potassium thallium tin bromide (KTlSnBr6) [P-31c, #163]
functional: r2SCAN+rVV10
occupied Sn 5s band center relative to the valence band maximum: -7.65 eV
5p orbital population per Sn atom (occupied states): 1.9
4p orbital population per Br atom (occupied states): 5.4
occupied Br 4p band center relative to the valence band maximum: -1.57 eV

Tl2OsI2Br4 [C2/m, #12]
functional: r2SCAN+rVV10
occupied I 5p band center relative to the valence band maximum: -2.43 eV
4p orbital population per Br atom (occupied states): 5.3
occupied Br 4p band center relative to the valence band maximum: -2.90 eV

CsAsS [C2/m, #12]
functional: r2SCAN+rVV10
occupied S 3p band center relative to the valence band maximum: -2.16 eV

thallium zirconium telluride (Tl2ZrTe3) [P21/m, #11]
functional: r2SCAN+rVV10
occupied Te 5s band center relative to the valence band maximum: -11.34 eV
5p orbital population per Te atom (occupied states): 4.4
occupied Te 5p band center relative to the valence band maximum: -2.76 eV

potassium plutonium iodide (K3PuI6) [P21/c, #14]
functional: r2SCAN+U
occupied I 5p band center relative to the valence band maximum: -1.18 eV

RbBeInI4 [P21/m]
functional: r2SCAN+rVV10
occupied I 5p band center relative to the valence band maximum: -1.94 eV

CsAgB2Br8 [P-3, #147]
functional: r2SCAN+rVV10
occupied Br 4p band center relative to the valence band maximum: -2.12 eV

Rb3SiTe3 [C2/m, #12]
functional: r2SCAN+rVV10
occupied Te 5p band center relative to the valence band maximum: -1.25 eV

Y2H2Br3Cl [P3m1, #156]
functional: r2SCAN+rVV10
occupied Cl 3p band center relative to the valence band maximum: -2.80 eV

Fe2PuCl8 [C2/m]
functional: r2SCAN+U+rVV10
occupied Cl 3p band center relative to the valence band maximum: -2.63 eV

RbThTe2Cl [P21/m, #11]
functional: r2SCAN+rVV10
occupied Te 5s band center relative to the valence band maximum: -9.53 eV
5p orbital population per Te atom (occupied states): 4.6
occupied Te 5p band center relative to the valence band maximum: -1.11 eV
3p orbital population per Cl atom (occupied states): 5.4
occupied Cl 3p band center relative to the valence band maximum: -3.23 eV

In4GeSb2Te [I-42m, #121]
functional: r2SCAN+rVV10
occupied Ge 4p band center relative to the valence band maximum: -2.34 eV
5s orbital population per Sb atom (occupied states): 1.5
occupied Sb 5s band center relative to the valence band maximum: -9.28 eV
5p orbital population per Sb atom (occupied states): 3.5
occupied Sb 5p band center relative to the valence band maximum: -2.45 eV
5s orbital population per Te atom (occupied states): 1.7

AgAs3S5 [C2/m, #12]
functional: r2SCAN meta-GGA
occupied S 3p band center relative to the valence band maximum: -3.31 eV

LiBaLaS3 [Pnma]
functional: r2SCAN+rVV10
occupied S 3p band center relative to the valence band maximum: -1.48 eV

potassium cerium chloride (K2CeCl8) [C2/m, #12]
functional: r2SCAN+rVV10
occupied Cl 3p band center relative to the valence band maximum: -1.34 eV

lithium thallium silver telluride (LiTl2AgTe2) [Ibam, #72]
functional: r2SCAN+rVV10
occupied Te 5s band center relative to the valence band maximum: -10.73 eV
5p orbital population per Te atom (occupied states): 4.7
occupied Te 5p band center relative to the valence band maximum: -2.03 eV